First-principles data

Crystal; Space group; Case; Method; Remark; Result
Cl⁻ coordination to the [Ag(H2O)5]⁺ cation in water, giving neutral [AgCl(H2O)2] with loss of 3 H2O; -; -; ωB97M-V/SMD//B3LYP-D4 with no outer waters; "this method missed its lab check; the method's mean absolute error on like measurements is 8.1 log units; a structure keeps a stray imaginary mode"; "common logarithm of the equilibrium binding constant at 25 °C 12.7; ΔG°_rxn(25 °C) -72.3 kJ/mol"
tetragonal Ti2N; P42/mnm, no. 136; vacancy-mediated Li diffusion, replacing titanium, with a titanium-site vacancy as its partner; PBEsol on r2SCAN geometries; the same calculation in r2SCAN missed its lab check; diffusion activation energy at constant vacancy concentration 2.04 eV
the reaction IrCp(CO)2(g) + 1/4 CH3OH(g) → Ir(s) + CpH(g) + 9/4 CO(g); -; -; ωB97M-V with measured sublimation enthalpies; this method missed its lab check; enthalpy change of the reaction at 298 K 0.97 eV
Na2Si2O5 glass; -; reaction Si-O + H2O → Si-OH + H-O of one molecule with one Si-O bond, at one 1.58 Å bond picked as typical, with the attacked Si bonded to 4 O, and the leaving O to 1 Si and 3 Na at angles of 92°, 108° and 132° to the bond, before the molecule comes; r2SCAN+rVV10; a learned potential made the glass; "Bader effective charge of the Si being attacked 3.23 e; Bader effective charge of the departing O atom -1.62 e"
cubic TlHg3; Pm-3m, no. 221; at the r2SCAN equilibrium geometry; HSE06 + Boltzmann transport with a constant mean free path; the same calculation in r2SCAN missed its lab check; "1/(e·abs(mean RH)) at 295 K 1.03 ×10²² cm⁻³; μH/λ at 295 K (mean free path λ in nm) 4.32 cm2/V·s"
diamond cubic Si; Fd-3m; interstitial H, net spin 1 μB at charge 0 and 0 μB at charge -1, in a metastable form at charge 0; DD-r2SCAN; "one charge is never the lowest (negative U); such values missed their lab check"; "Franck–Condon shift dFC in charge state 0, from the geometry of charge state -1 0.14 eV; Huang–Rhys factor in charge state 0, starting from the geometry of charge state -1 5.5; effective vibrational energy ħΩ of the charge 0 state along the 0/-1 configuration coordinate 26 meV; Franck–Condon shift dFC in charge state -1, from the geometry of charge state 0 0.15 eV; Huang–Rhys factor in charge state -1, starting from the geometry of charge state 0 6.0; effective vibrational energy ħΩ of the charge -1 state along the 0/-1 configuration coordinate 26 meV"
bare TiN(100) substrate compared with an amorphous Si3N4 substrate exposing 4.3 NH2 and 4.3 NH sites per nm²; -; "initial uptake of tricarbonyl(1,3-cyclohexadiene)ruthenium after the inhibitor pyridine (100 Pa; a full layer wherever it stays), gas-phase precursor at a pressure of 10 Pa"; transition-state theory on r2SCAN+rVV10 (no better than guessing on published processes); "this method missed its lab check on sticking probabilities; first steps on ideal surfaces, not a film's selectivity; one patch of a glass that a learned potential made; the limits are for a further step that takes 1 s or no time; the slab has a lower form; this approach missed its lab check on selectivity; uptake on TiN(100) is rough"; "lower bound on log₁₀(r_TiN(100)/r_Si3N4) at 150 °C -16.5; lower bound on log₁₀(r_TiN(100)/r_Si3N4) at 250 °C -16.1; lower bound on log₁₀(r_TiN(100)/r_Si3N4) at 350 °C -15.9; upper estimate of the log10 relative uptake rate, TiN (100) versus Si3N4, at 150 °C -11.5; upper estimate of the log10 relative uptake rate, TiN (100) versus Si3N4, at 250 °C -9.7; upper estimate of the log10 relative uptake rate, TiN (100) versus Si3N4, at 350 °C -8.5"
pair of neutral Ge and Pt atoms in vacuum; -; lowest electronic state found, relative to the separated-atom limit; scalar-relativistic PBE0; "not checked against measurements; lacks spin-orbit coupling, which matters here"; "E_int at R = 1 Å 194.4 eV; E_int at R = 1.1 Å 121.2 eV; E_int at R = 1.2 Å 74.38 eV; E_int at R = 1.3 Å 44.50 eV; E_int at R = 1.4 Å 25.60 eV; E_int at R = 1.5 Å 13.61 eV"
clean W(110) surface; -; "reaction HfCl4 → HfCl3* + Cl* at a full inhibitor layer of trimethoxy(propyl)silane (bound by Si(nPr)(OMe)3 → SiC5H13O2* + CH2O* + ½ H2; 2.0 per nm²), 1.48 nm² supercell"; r2SCAN+rVV10; "not checked against measurements; the inhibitors move aside, over an unknown barrier"; energy of the adsorbed products relative to the separated reactants -1.40 eV
amorphous WO3 with 4.1 OH/nm² (model of the native oxide on W); -; (1,3-cyclohexadiene)(p-cymene)ruthenium adsorbed, 1.46 nm² supercell; transition-state theory on r2SCAN+rVV10; "not checked against measurements; an electron probably moves on adsorption; one patch of a glass that a learned potential made; the adsorbed molecule is an ion"; "activation energy for molecular desorption from the Arrhenius equation at 250 °C 1.13 eV; base-10 logarithm of the Arrhenius A factor for non-dissociative desorption in s⁻¹ at 250 °C 18.6; base-10 logarithm of the rate constant for desorption of the intact molecule in s⁻¹ at 150 °C 5.1; base-10 logarithm of the rate constant for desorption of the intact molecule in s⁻¹ at 250 °C 7.7; base-10 logarithm of the rate constant for desorption of the intact molecule in s⁻¹ at 350 °C 9.4; base-10 logarithm of the rate constant for desorption of the intact molecule in s⁻¹ at 450 °C 10.7"
a-InGaZnO (In:Ga:Zn = 2:1:3); -; "In atom (bonded to 5 O; to 6 O without the defect; 2.52 Å from the defect) at interstitial H (charge -1; as H on metal; nearest metals In at 1.8 Å, In at 2.5 Å, In at 2.9 Å, In at 3.2 Å and Zn at 3.3 Å)"; DFT-r2SCAN; "such values missed their lab check, which had only other elements; a learned potential made the glass; usually not the lowest form at this charge"; "nuclear quadrupole interaction constant C_Q(¹¹⁵In) -247 MHz; electric-field-gradient (EFG) asymmetry η 0.36"
a-InGaZnO4 (6.9 OH/nm²); -; "C atom (in C3H8AlO2; bonded to H, O and 2 C) of the adsorbed product of the step O-AlMe(OiPr)* + H2O → O-Al(OH)(OiPr)* + CH4 (earlier: AlMe2(OiPr) monomer binds at O-H and loses Me as CH4), surface coverage 0.86 nm⁻²"; PBEsol ΔSCF on r2SCAN+rVV10 geometries; "its lab check passed, but had no case like this; one small patch, and a learned potential made the glass; the surface is metastable, as it has a lower form; the product may have lower forms"; binding energy Eb of the carbon 1s level with respect to the vacuum level of the surface without adsorbates (calibrated to one measured line) 291.40 eV
reaction Sc(cyclo[C(CH2)CHCHCHCH])(MeCp)* → Sc(MeCp)* + cyclo[C(CH2)CHCHCHCH]* on Al/Sc-terminated Al3Sc(111); -; -; r2SCAN+rVV10//rev-vdW-DF2; this method puts whole depositions too far uphill; energy of reaction with all species adsorbed separately -0.10 eV
layered hexagonal (held flat) Al0.75Sc0.25N with Y on 8.33% of the cation sites; -; clamped to the wurtzite phase's (0001) plane at 0% biaxial strain, one quasi-random Al32Sc12Y4N48 cell; DFT (LDA); not checked against measurements; ΔE vs. wurtzite film 228.7 meV per formula unit
wurtzite AlN; -; P on the Al site (PAl), charge +1, spin 1/2, about Cs symmetry, nucleus: N with 1 P at 1.75 Å and 3 Al at 1.93 to 1.98 Å, 1.75 Å from the atom with the most spin, mean of 2 alike; DFT-HSE06; this charge is never the stable one; "principal component of A(¹⁴N) with the smallest absolute value 51.1 MHz; intermediate-magnitude principal value of the ¹⁴N hyperfine tensor 51.4 MHz; largest-magnitude principal value of the ¹⁴N hyperfine tensor 64.7 MHz; core spin-polarisation contribution to the ¹⁴N Fermi contact term -3.39 MHz"
Zr5Pb3Si; P63/mcm; r2SCAN structure; LAK; -; "(ρ₀λ)_a, constant mean free path 29.5 ×10⁻¹⁶ Ω m²; resistivity–mean free path product for transport along c, constant-λ approximation 16.0 ×10⁻¹⁶ Ω m²; resistivity times electron mean free path (same λ for all states, from the directional mean of the conductivity) 23.1 ×10⁻¹⁶ Ω m²"
a-HfO2 (6.7 OH/nm²); -; "reaction [C6H5S]* + HfCp(NMe2)3 → NMe2* + [C6H5S]Hf(C5H5)(NMe2)2 (HfCp(NMe2)3 = (cyclopentadienyl)tris(dimethylamido)hafnium) at a full inhibitor layer of benzenethiol (bound by PhSH + OH* → C6H5S* + H2O; 4.2 per nm²), less one molecule per cell,, 1.19 nm² supercell"; HSE06-D3(BJ)//r2SCAN+rVV10; "not checked against measurements; one patch of a glass that a learned potential made"; "energy of the adsorbed products relative to the separated reactants -0.62 eV; ΔE_rxn (separated reactants → separated products) 0.08 eV"
β-Ga2O3; -; C–C defect pair (CO–CO), charge -2, on the O site with 3 Ga at 1.84 to 1.94 Å, atom: Ga with 1 C at 1.96 Å and 5 O at 1.99 to 2.28 Å, 2.0 Å from the defect; HSE06 ΔSCF on r2SCAN geometries; such values missed their lab check, which had only other elements; "gallium 2p core-electron binding energy minus its value at the same site in the defect-free lattice -1.31 eV; Ga 2p BE shift referenced to the mean over Ga sites in the pristine host -1.35 eV"
amorphous In-Ga oxide (In:Ga = 2:1); -; "In atom (bonded to 5 O; 2.64 Å from the defect) at interstitial H (charge -1; as a hydroxyl; nearest metals In at 2.5 Å, Ga at 2.5 Å, In at 2.6 Å, In at 2.6 Å and In at 2.9 Å)"; HSE06 on r2SCAN geometries; "such values missed their lab check, which had only other elements; a learned potential made the glass; it may ionize in a larger cell; metals trap two of the electrons, and in HSE06 such forms are almost never as stable as charge +1; includes a lasting rearrangement of the glass"; nuclear quadrupole interaction constant C_Q(¹¹⁵In) -122 MHz
SiHCl3(ads) on bare monoclinic-phase ZrO2(-111); -; non-dissociative adsorption, θ = 0.75 nm⁻²; r2SCAN+rVV10; at best metastable, as a reacted form is lower in r2SCAN+rVV10; "length of the shortest adsorbate-to-surface Cl-Zr bond 2.71 Å; length of the shortest adsorbate-to-surface H-Zr bond 2.10 Å; length of the shortest adsorbate-to-surface Si-O bond 1.70 Å; maximum adsorption-induced Si–Cl bond length change 0.174 Å; maximum adsorption-induced Si–H bond length change 0.069 Å"
Pt2Al3; P-3m1; interstitial Cl; DFT-r2SCAN; a host atom left its site as it relaxed; "relaxation volume in a 180-site supercell 15.4 Å³; d_min(defect–Al) 2.18 Å; Bader charge of the Cl defect atom -1.07 e"
clean (100) surface of TiN; -; "reaction Mo(PhEt)2 → C16H19Mo* + H* (by C-H scission, on the surface's metal atoms; Mo(PhEt)2 = bis(ethylbenzene)molybdenum) at a full inhibitor layer of pyridine (bound by pyridine → C5H4N* + ½ H2; 4.5 per nm²), 1.78 nm² supercell"; optB88-vdW//r2SCAN+rVV10; "not checked against measurements; a structure isn't fully relaxed; other bonds change too; the inhibitors move aside, over an unknown barrier"; energy of the adsorbed products relative to the separated reactants 0.08 eV
a-Al2O3 (7.2 OH/nm²); -; reacted HCOOH (split into CHO2 (on Al) and H (on O)), surface coverage 0.90 nm⁻²; r2SCAN on r2SCAN+rVV10 geometries; "one small patch, and a learned potential made the glass; the surface is metastable, as it has a lower form; other products may be lower"; adsorbate-induced vacuum level shift relative to the adsorbate-free surface -0.34 eV
pair of neutral Au and Tl atoms in vacuum; -; vs. Ecm, classical scattering on the repulsive part of V(r), lowest state found; scalar-relativistic ωB97M-V; not checked against measurements; "σMT(E = 100 eV) 6.21 Å²; σMT(E = 300 eV) 4.12 Å²; σMT(E = 1000 eV) 2.42 Å²; σMT(E = 3000 eV) 1.39 Å²"
subsurface O_i in TiSi2(111) (C54 phase, Si termination); -; axes a < b < c, 1.5 O atoms/nm², most stable site 2.15 to 4.3 Å deep; rev-vdW-DF2; "this method missed its lab check on pure metals; the clean surface is partly reconstructed"; "absorption energy (μ_O = E(H2O) − E(H2), gas-phase references, exothermic negative) 0.65 eV; energy relative to the adsorbed state O* 1.81 eV"
alpha-quartz SiO2; P3221; As on Si's site next to a vacancy of Si, charge 0, spin 1/2, about C1 symmetry, nucleus: As with 4 O at 1.60 to 1.73 Å, part of the defect, 3.85 Å from the atom with the most spin; DD-PBE0 on HSE06 geometries; the isotropic part lacks core polarization; "⁷⁵As isotropic hyperfine coupling constant a_iso -0.51 MHz; ⁷⁵As anisotropic hyperfine constant b (A∥ = a + 2b) 0.24 MHz"
wurtzite GaN; P63mc, no. 186; O at an interstitial site (O_i), charge state 0; DFT-r2SCAN; such values missed their lab check; "initial-state chemical shift of the nitrogen 1s binding energy for one atom 1.5 Å from the centre of the defect, referenced to the perfect lattice 0.60 eV; initial-state chemical shift of the nitrogen 1s binding energy for one atom 2.4 Å from the centre of the defect, referenced to the perfect lattice -0.27 eV; initial-state N 1s core-level shift (CLS) in binding energy vs. pristine bulk, mean over 2 atoms 2.8 Å from the defect centre -0.04 eV; initial-state N 1s core-level shift (CLS) in binding energy vs. pristine bulk, mean over 2 atoms 3.0 Å from the defect centre 0.06 eV; initial-state N 1s core-level shift (CLS) in binding energy vs. pristine bulk, mean over 2 atoms 3.3 Å from the defect centre 0.11 eV; initial-state chemical shift of the nitrogen 1s binding energy for one atom 3.6 Å from the centre of the defect, referenced to the perfect lattice -0.13 eV"
C2H4/H(1 ML, fcc)/Ru(0001); -; non-dissociative adsorption, θ = 0.99 nm⁻²; r2SCAN+rVV10; -; "shortest nonbonded distance from C of the adsorbed species to Ru of the substrate surface 3.75 Å; maximum change in C–C bond length upon adsorption 0.002 Å; maximum adsorption-induced C–H bond length change 0.001 Å"
H2 adsorbed on bare Pt(111); -; coverage 0.94 per nm², intact; rev-vdW-DF2; "the same calculation in r2SCAN+rVV10 missed its lab check; at best metastable, as a reacted form is lower in r2SCAN+rVV10"; adsorbate binding energy Eb (more negative = stronger binding) -0.06 eV
amorphous In-Ga-O with In:Ga = 3:1; -; "O atom (bonded to 2 In and 1 Ga; 3.37 Å from the defect) at an O vacancy holding one H (charge -1; as H on metal; the missing O was bonded to 1 In and 2 Ga; nearest metals Ga at 1.7 Å, Ga at 1.9 Å, In at 2.0 Å, In at 3.2 Å and Ga at 3.2 Å)"; DFT-r2SCAN; "not checked against measurements; a learned potential made the glass; it may ionize in a larger cell; metals trap two of the electrons, and in HSE06 such forms are almost never as stable as charge +1; without the cell's charged background, about 0.2 eV higher per unit of positive charge; with the core hole its sign may differ"; "initial-state O 1s core-level shift (CLS) from the mean O binding energy in the defect-free film 0.00 eV; initial-state O 1s core-level binding energy shift relative to the same atom in the defect-free structure -0.09 eV"
clean Mo(110) surface; -; inhibitor layer of trimethylamine (bound by NMe3 → C3H8N* + ½ H2), 1.54 nm² supercell; rev-vdW-DF2//r2SCAN+rVV10; "r2SCAN+rVV10 missed its lab check on layers' densities and losses; its electronic state is in doubt"; saturation packing density, limited by available sites or by a loss of over 1.1 eV in energy gain relative to the first molecule 3.3 molecules per nm²
bare Cu(100) surface; -; ordered monolayer of the thiol C11H24S (R-SH → RS* + ½ H2, R = undecyl), 4.51 molecules/nm², 2 per cell; BEEF-vdW on rev-vdW-DF2 geometries; "not checked against measurements; without the metal adatoms that real thiolates bind"; per-molecule reaction energy ΔEr (from the uncoated surface and gaseous reactant, ΔEr < 0 favorable) -1.74 eV